Compound & Space group & Functional & Shear modulus μ [GPa] & E [GPa] & Poisson's ratio & ρ [g/cm³] & B [GPa] & Universal anisotropy factor A$_U$ \\
\hline
SrSnS2 & P21/c & r2SCAN+rVV10 & 20.4 & 51.9 & 0.27 & 4.32 & 36.9 & 1.8 \\